Simulation summary

## NbMo2ReS8 (Pmm2), F substituting for S (next to 1 Mo and 2 Nb), 1 in 16
PET-MAD-S 1.6 (machine-learned potential) results
remark: doubtful: it includes the strain energy of another functional's geometry
energy of substitution: -2.3 eV

## monoclinic CoAuS2 (#13), Hg substituting for Au, 1 in 8
r2SCAN results
energy of substitution: 0.3 eV

## trigonal TaHfN2 (#164), Ti substituting for Hf, 1 in 9
r2SCAN results
energy of substitution: -0.4 eV

## monoclinic Sn2Au9Ca3 (#12), Sc substituting for Ca (18-fold site), 1 in 6
PBEsol results
energy of substitution: 0.0 eV

## monoclinic Cd5Mg2STe6 (#8), Se substituting for Te (site 5 of 6), 1 in 12
MS1 results
remark: doubtful: it includes the strain energy of another functional's geometry
energy of substitution: -0.4 eV

## tetragonal Cu2VZrGe4 (#99), In substituting for Ge (next to 4 Cu and 4 V), 1 in 16
HSE06 results
energy of substitution: 0.6 eV

## MgYRh (Pnma), Ag substituting for Mg, 1 in 8
PBEsol results
energy of substitution: 0.2 eV

## orthorhombic Ti3Ta5C8 (#21), Nb substituting for Ti (site 2 of 2), 1 in 6
r2SCAN results
energy of substitution: 1.0 eV

## tetragonal MnMoV2 (#123), Cu substituting for Mn, 1 in 8
r2SCAN results
energy of substitution: 0.7 eV

## hexagonal V2ScB6 (#191), Zr substituting for vanadium, 1 in 12
r2SCAN results
energy of substitution: -0.3 eV

## monoclinic Al4CdSb4S (#8), P substituting for Sb (site 2 of 4), 1 in 12
PBEsol results
energy of substitution: -0.7 eV

## anatase TiO2 (I41/amd), P substituting for O, 1 in 20
HSE06 results
energy of substitution: 7.4 eV

## cubic CdSe (cadmium selenide) (#225), Si substituting for Se, 1 in 16
PBEsol results
remark: doubtful
energy of substitution: 3.0 eV

## trigonal Bi2SrO6 (#162), P substituting for O, 1 in 18
r2SCAN+D3(BJ) results
energy of substitution: 2.1 eV

## rhombohedral Co8ZrSc3 (#160), Cd substituting for Sc (next to 12 Co, 1 Sc and 3 Zr), 1 in 9
r2SCAN results
energy of substitution: -3.8 eV

## triclinic Al5Ga3P4As4 (#1), Sn substituting for Ga (site 3 of 3), 1 in 6
LDA results
remark: doubtful: it includes the strain energy of another functional's geometry
energy of substitution: 1.4 eV

## tetragonal In2AuTi (#123), Pb substituting for In, 1 in 16
r2SCAN+SOC results
remark: doubtful: it includes the strain energy of another functional's geometry
energy of substitution: 0.8 eV

## B2 iron monosilicide, Ga substituting for Si, 1 in 16
HSE06 results
energy of substitution: 0.5 eV

## tetragonal indium monotelluride, Sn substituting for In (4-fold site), 1 in 16
r2SCAN+rVV10 results
remark: doubtful: it includes the strain energy of another functional's geometry
energy of substitution: 1.0 eV

## triclinic GaIn2PAs2 (#1), Si substituting for P, 1 in 6
PBEsol results
energy of substitution: 1.5 eV

## monoclinic Ga2In4PAs5 (#5), Pb substituting for In (next to 3 As and 1 P), 1 in 12
r2SCAN+rVV10 results
remark: doubtful
energy of substitution: 1.5 eV

## orthorhombic AlGa2ScN4 (#65), Ge substituting for Ga, 1 in 8
AM05 results
remark: doubtful: it includes the strain energy of another functional's geometry
energy of substitution: 1.2 eV

## hexagonal ditantalum nitride (#162), P substituting for N (site 2 of 2), 1 in 9
PBEsol results
energy of substitution: 3.1 eV

## triclinic CuK6Si2O8 (#2), F substituting for O (site 4 of 4), 1 in 16
PBEsol results
energy of substitution: -0.7 eV